DFT results

wurtzite gallium mononitride, phosphorus–fluorine defect pair (P_N–F_N), charge +1, spin 1/2, about C1 symmetry, nucleus: Ga with 3 N at 1.94 Å and 1 P at 2.25 Å, 3.6 Å from the atom with the most spin by HSE (remark: this charge is never the stable one; the isotropic part lacks core polarization) -> isotropic ⁶⁹Ga hyperfine coupling a 42.0 MHz, axial ⁶⁹Ga hyperfine coupling b (A∥ = a + 2b) 2.65 MHz